Simulation summary

crystal & symmetry & method & Fe magnetic moment [μ_B] \\
\hline
FeNi12In3 & P4/mmm & r2SCAN & 3.19 \\